DFT results

According to r2SCAN meta-GGA, Au at the bcc Mo Σ9 (114)[1-10] symmetric tilt GB (on the Mo site under the strongest compression, 1 solute/0.84 nm²) (remark: this method missed its lab check) has a segregation energy from a substitutional site in bulk Mo (negative if bound) of -1.04 eV.